First-principles data

- Hf₂ZrCN₂ (space group P3m1): BLYP density of states within about 0.4 eV of the Fermi energy 0.285 states/eV per atom
- CaLi2 (space group I41/amd), Na substituting for Ca, 1 in 8: GGA-PBEsol density of states within about 0.4 eV of the Fermi energy 0.700 states/eV per atom
- WNb2 (space group P-3m1), under +1% of biaxial strain in the (0001) plane ({111} on the underlying cubic axes): r2SCAN+rVV10 density of states within about 0.4 eV of the Fermi energy 0.848 states/eV per atom
- cubic Laves phase CaRh₂, neutral missing Rh atom (v_Rh), 24-atom cell: GGA-PBEsol density of states within about 0.4 eV of the Fermi energy 0.956 states/eV per atom